Rh4NiIn5 (110) surface in P4/mmm, tetragonal, slab thickness = 8.8 Å | PBEsol | work function 4.63 eV
YNi2Zn (001) surface in Pmma, orthorhombic, slab thickness = 19.6 Å | HSE06 (remark: doubtful: it includes the strain energy of another functional's geometry) | surface energy 0.90 J/m2
IrRh in Pmmn | r2SCAN (remark: doubtful) | mean Fermi velocity 4.749 10⁵ m/s
In8N3As5 in I-4m2, tetragonal, neutral V_As (site 1 of 2), 32-atom host supercell, chemical potentials taken from the elemental phases | r2SCAN-L (remark: doubtful: it includes the strain energy of another functional's geometry) | formation energy 1.23 eV